hybrid DFT (HSE06) predicts that a La-for-Hf substitution paired with an In-for-Hf substitution (La_{Hf}–In_{Hf}) in baddeleyite-type hafnium(IV) oxide (charge -1, spin 1/2, about C1 symmetry, nucleus: In with 6 O at 2.08 to 2.26 Å, part of the defect, 2.69 Å from the atom with the most spin) (remark: this charge is never the stable one; the isotropic part lacks core polarization) has an indium-115 isotropic HFC constant of -75.8 MHz and an anisotropic ¹¹⁵In hyperfine interaction constant b (A∥ = a + 2b) of -2.25 MHz.

r2SCAN on HSE06 geometries gives a Li-for-Zn substitution paired with an Al-for-Zn substitution (Li_{Zn}–Al_{Zn}) in indium gallium zinc oxide (InGaZnO₄) in P2/m (Ga and Zn ordered in rows, charge +1, spin 1/2, about C1 symmetry, nucleus: In with 6 O at 2.15 to 2.26 Å, 3.12 Å from the atom with the most spin) (remark: the isotropic part lacks core polarization) an indium-115 isotropic HFC constant of -16.2 MHz and an anisotropic ¹¹⁵In hyperfine interaction constant b (A∥ = a + 2b) of -0.47 MHz.

PBEsol on HSE06 geometries predicts that a Ga-for-P substitution (Ga_{P}) in indium monophosphide (InP) (charge -1, spin 1/2, about C1 symmetry, nucleus: In with 3 P at 2.55 to 2.58 Å and 1 Ga at 2.68 Å, 2.68 Å from the atom with the most spin) (remark: the isotropic part lacks core polarization) has an indium-115 isotropic HFC constant of 802 MHz and an anisotropic ¹¹⁵In hyperfine interaction constant b (A∥ = a + 2b) of 81.9 MHz.

hybrid DFT (HSE06) gives In on a lattice site paired with Au on a lattice site (In_{Si}–Au_{Si}) in elemental silicon (Si) (charge +1, spin 1/2, about Cs symmetry, nucleus: In with 3 Si at 2.54 to 2.55 Å and 1 Au at 2.73 Å, part of the defect, 4.03 Å from the atom with the most spin) (remark: the isotropic part lacks core polarization) an indium-115 isotropic HFC constant of -68.5 MHz and an anisotropic ¹¹⁵In hyperfine interaction constant b (A∥ = a + 2b) of 12.5 MHz.

PBEsol on HSE06 geometries gives a N-for-O substitution paired with a Mg-for-In substitution (N_{O}–Mg_{In}) in bixbyite diindium trioxide in Ia3̄ (charge +1, spin 1/2, on the In site with 6 O at a mean 2.19 Å, about C1 symmetry, nucleus: In with 5 O at 2.08 to 2.20 Å, 3.06 Å from the atom with the most spin) (remark: the isotropic part lacks core polarization) an indium-115 isotropic HFC constant of -9.57 MHz and an anisotropic ¹¹⁵In hyperfine interaction constant b (A∥ = a + 2b) of 1.59 MHz.

PBEsol on HSE06 geometries predicts that In on Ga's site next to Mn on Ga's site in wurtzite GaN in P63mc (charge -1, spin 5/2, about Cs symmetry, nucleus: In with 4 N at 2.08 to 2.11 Å, part of the defect, 3.21 Å from the atom with the most spin) (remark: the isotropic part lacks core polarization) has an indium-115 isotropic HFC constant of 13.9 MHz and an anisotropic ¹¹⁵In hyperfine interaction constant b (A∥ = a + 2b) of 0.80 MHz.